Simulation summary

| crystal | system | theory | remark | reaction energy (each species adsorbed separately) [eV] |
|---|---|---|---|---|
| reaction Al(Me-amd)(CH3)* → Al(CH3)* + Me-amd* on Cu(111) | Me-amd: N,N'-dimethylacetamidinate | r2SCAN+rVV10//rev-vdW-DF2 | this method puts whole depositions too far uphill | 0.82 |
| the reaction SiH2N(CH3)2* → SiHN(CH3)2* + H* on Si-terminated NbSi2(10-12) | - | rev-vdW-DF2 | not checked against measurements | -0.19 |